Computed values

fcc Cu Σ5(210)[001] STGB (Au on a host site at the boundary), GB coverage: 1 Au/(0.14 nm²), loading: tension along the GB normal, T: 0 K, lateral lattice: fixed, bicrystal: 30 sites, min. width: 3.6 Å, GB spacing: 12 Å by DFT (PBEsol) (remark: not checked against measurements; usually a few % past an instability) → peak normal stress σ_max in an ab initio tensile test 21.0 GPa